DFT results

With r2SCAN+rVV10, we obtain for the Nb (110)/LaMg (110) interface a work of separation of 2.55 J/m², a minimum atom–atom distance between film and substrate of 2.81 Å and a contact potential difference Φ(Nb) − Φ(LaMg) of 1.38 eV. With r2SCAN+rVV10, we obtain for the WSe2 (0001)/KNO3 (11-20) interface a work of separation of 0.23 J/m², a minimum atom–atom distance between film and substrate of 3.21 Å and an interface dipole (ID) of 0.08 eV.